Calculated properties

[r2SCAN+rVV10] 6-cation-layer free-standing (0001) slab of hexagonal wurtzite GaN (P63mc), adsorption of NH2⁻ at the positive polar face and H⁺ at the opposite face, each at an areal density of 4 per 35 Å², 2×2 cell (remark: not checked against measurements; includes the effect of the field from its faces' net charge): surface excess stress per side of the slab, parallel to the 6.37 Å cell axis (negative if compressive) = 0.03 N/m, half the slab's total excess 2D stress perpendicular to the 6.37 Å lattice vector (tensile positive) = -0.03 N/m, absolute off-diagonal in-plane component of the excess stress tensor per face, with one axis along the 6.37 Å cell edge = 0.05 N/m